Compound & Symmetry & Case & Theory & Remark & Result \\
\hline
GeO$_8$Pb$_6$ & No. 216 & bands: hse06, direction: fastest, kelvin: 300, field: 100, length: 50 & ensemble Monte Carlo (on r²SCAN's valleys corrected by HSE06) & with imaginary phonons left out & peak drift velocity v$_p$ of electrons 0.95 10⁷ cm/s; field strength at which the electron drift velocity rises to 90% of its maximum 280 kV/cm; electron v$_d$ (100 kV/cm) 0.51 10⁷ cm/s; average electron energy at 100 kV/cm 0.055 eV; mean electron velocity over the first 50 nm of travel (E = 100 kV/cm) 0.50 10⁷ cm/s; Monte Carlo electron mobility along the field 66 cm² V⁻¹ s⁻¹ \\
ordered Sc$_{0.25}$Ga$_{0.75}$N & No. 8 & bands: hse06, direction: fastest, kelvin: 300, field: 100, length: 50 & ensemble Monte Carlo (on r²SCAN's valleys corrected by HSE06) & - & peak drift velocity v$_p$ of electrons 2.90 10⁷ cm/s; field strength at which the electron drift velocity rises to 90% of its maximum 130 kV/cm; electron peak-velocity field 180 kV/cm; relative decrease in electron velocity between the peak-velocity field and twice that field 48 %; electron v$_d$ (100 kV/cm) 2.37 10⁷ cm/s; average electron energy at 100 kV/cm 0.107 eV \\